DFT results

Calculations on YLuZrP3 (Cmcm) with MS-B86bl (remark: doubtful: it includes the strain energy of another functional's geometry) yield an energy of mixing from Y2ZrP3 and Lu2ZrP3 in the I4/mmm structure of 3.442 meV/atom.